crystal & space group & method & remark & ω$_{max}$(Γ) [1/cm] \\
\hline
orthorhombic HF (hydrogen fluoride) & Cmc2$_1$ & r2SCAN meta-GGA & without LO-TO splitting & 3205 \\
NaPdPS4 & I4/mcm & r2SCAN meta-GGA & without LO-TO splitting & 583 \\
monoclinic HgNbO$_3$ & C2/m & r2SCAN+D4 & without LO-TO splitting & 889 \\
rhombohedral KNaMg$_2$F$_6$ & R3 & r2SCAN meta-GGA & without LO-TO splitting & 520 \\
LiYMgSb2 & P3m1 & r2SCAN meta-GGA & without LO-TO splitting & 317 \\
tetragonal LaBi$_2$O$_4$Br & P4/mmm & r2SCAN meta-GGA & without LO-TO splitting & 511 \\
Na2(H2O2)2(O2) & C2/m & HSE06 hybrid DFT & without LO-TO splitting & 2765 \\
Pb2CdO2Cl2 & C2/m & r2SCAN+rVV10 & without LO-TO splitting & 478 \\